Computed values

HI* + O* → OH* + I* step on the Si-terminated (110) facet of Mo₅Si₃ | rev-vdW-DF2 | transition-state I–H bond length for the bond being broken: 1.77 angstrom | r(H···O) of the newly forming bond in the transition structure: 1.73 angstrom | magnitude of the TS imaginary frequency with the slab atoms held fixed: 292 cm^-1 | q_ads(TS), net Bader charge: -1.24 e | ZPE difference between transition state and initial state: -0.03 eV
reaction HI* → H* + I* on Ru(0001) precovered with 1.9 (Cp) per nm², in-plane cell area 1.59 nm² | rev-vdW-DF2 | transition-state I–H bond length for the bond being broken: 1.79 angstrom | magnitude of the TS imaginary frequency with the slab atoms held fixed: 480 cm^-1 | q_ads(TS), net Bader charge: -0.02 e | ZPE difference between transition state and initial state: -0.03 eV